DFT results

- Sr₂YbCu₂O₄Cl₂ [I4/mmm, #139]: r2SCAN+U magnetic moment 0.0 μB per atom
- AgCu₄F₇ [Imm2, #44]: r2SCAN magnetic moment 0.0 μB per atom
- CaMo3O(PO4)3 [P21/m]: r2SCAN+U magnetic moment 0.1 μB per atom
- ZrCo4Al [F-43m]: r2SCAN magnetic moment 0.9 μB per atom